DFT results

stannic oxide (No. 14)
functional: r2SCAN
calculated lowest direct band-gap energy E_dir: 1.664 eV
measured: SnO2 (P42/mnm): band gap = 3.7 eV (n-type)

magnesium nitride (No. 194), under biaxial strain of -0.75% in the (0001) plane
functional: HSE06
calculated lowest direct band-gap energy E_dir: 2.565 eV
E_strain: 1.325 meV/atom
direction-averaged in-plane stress σip (positive for tension): -2.306 GPa
measured: unstrained Mg3N2 (anti-bixbyite, Ia-3): band gap = 2.8 eV

Sr2ThLi2S5 (No. 12)
functional: LDA (VWN)
calculated lowest direct band-gap energy E_dir: 1.763 eV

MgHg4Se5 (I-4)
functional: GW (G0W0@HSE06)
calculated lowest direct band-gap energy E_dir: 0.685 eV

Ba3MoO6 (C2/m), +0.75% biaxial strain in the (001) plane
functional: r2SCAN
calculated lowest direct band-gap energy E_dir: 2.746 eV

Cu2CdSnTe4 (No. 121)
functional: evGW@r2SCAN
calculated lowest direct band-gap energy E_dir: 0.291 eV

RbCuSe (No. 194), constrained to the KCuSe lattice
functional: HSE06
calculated lowest direct band-gap energy E_dir: 1.560 eV

spinel CdIn2O4 (Fd-3m)
functional: DSH
calculated lowest direct band-gap energy E_dir: 3.627 eV

K4BaSnSe2Te2 (Pm)
functional: r2SCAN+rVV10+SOC
calculated lowest direct band-gap energy E_dir: 1.244 eV

Sc2PbTiO6 (No. 146), under biaxial strain of +2.4% in the (0001) plane
functional: DD-r2SCANH
calculated lowest direct band-gap energy E_dir: 4.378 eV

ordered Cd0.2Zn0.8Se0.8Te0.2 (No. 44), at a pressure of 2 GPa
functional: HSE06
calculated lowest direct band-gap energy E_dir: 1.746 eV

calcium bromide (No. 225)
functional: HSE06
calculated lowest direct band-gap energy E_dir: 5.095 eV